First-principles data

At the MS1 level, tetragonal Rh2LaAsP [I4mm] shows a formation energy of -1.03 eV/atom.